When an O atom (bonded to 1 In and 2 Zn; to 1 In, 1 Ga and 2 Zn without the defect; 2.30 Å from the defect) at an O vacancy (charge +2; the missing O was bonded to 1 In, 1 Ga and 1 Zn; nearest metals In at 2.1 Å, Zn at 2.3 Å, Ga at 2.6 Å, Ga at 3.7 Å and Ga at 3.9 Å) in amorphous In-Ga-Zn-O (In:Ga:Zn = 1:2:1) is calculated with r2SCAN meta-GGA (remark: not checked against measurements; a learned potential made the glass; without the cell's charged background, about 0.2 eV higher per unit of positive charge; with the core hole its sign may differ), the initial-state O 1s core-level shift (CLS) from the mean O binding energy in the defect-free film is 0.02 eV and the initial-state O 1s core-level shift (CLS) from the same atom's binding energy in the pristine structure is 0.34 eV. We ran r2SCAN meta-GGA on an O atom (bonded to 4 Zn; 3.52 Å from the defect) at interstitial H (charge -1; as a hydroxyl; nearest metals Zn at 2.2 Å, Zn at 2.3 Å, Zn at 2.4 Å, Zn at 2.4 Å and Zn at 2.5 Å) in non-crystalline In-Zn oxide of metal composition In:Zn = 1:5 (remark: not checked against measurements; a learned potential made the glass; metals trap two of the electrons, and in HSE06 such forms are almost never as stable as charge +1; includes a lasting rearrangement of the glass; without the cell's charged background, about 0.2 eV higher per unit of positive charge; with the core hole its sign may differ) and found that its initial-state O 1s core-level shift (CLS) from the mean O binding energy in the defect-free film is -0.18 eV and its initial-state O 1s core-level shift (CLS) from the same atom's binding energy in the pristine structure is -0.11 eV. We ran r2SCAN meta-GGA on an O atom (bonded to 1 In and 2 Ga; 2.68 Å from the defect) at interstitial H (charge +1; as a hydroxyl; nearest metals Ga at 2.4 Å, Ga at 2.5 Å, In at 2.5 Å, Ga at 2.6 Å and In at 2.8 Å) in non-crystalline In-Ga oxide of metal composition In:Ga = 1:2 (remark: not checked against measurements; a learned potential made the glass; without the cell's charged background, about 0.2 eV higher per unit of positive charge; with the core hole its sign may differ) and found that its initial-state O 1s core-level shift (CLS) from the mean O binding energy in the defect-free film is 0.11 eV and its initial-state O 1s core-level shift (CLS) from the same atom's binding energy in the pristine structure is 0.17 eV. We ran r2SCAN meta-GGA on an O atom (bonded to 3 Ga; to 2 Ga and 1 Zn without the defect; 3.03 Å from the defect) at an O vacancy (charge +2; the missing O was bonded to 2 Ga and 1 Zn; nearest metals Ga at 1.9 Å, Ga at 2.2 Å, Zn at 2.5 Å, Ga at 3.4 Å and Ga at 3.5 Å) in non-crystalline Ga-Zn oxide of metal composition Ga:Zn = 2:1 (remark: not checked against measurements; a learned potential made the glass; without the cell's charged background, about 0.2 eV higher per unit of positive charge; with the core hole its sign may differ) and found that its initial-state O 1s core-level shift (CLS) from the mean O binding energy in the defect-free film is 0.17 eV and its initial-state O 1s core-level shift (CLS) from the same atom's binding energy in the pristine structure is 0.48 eV.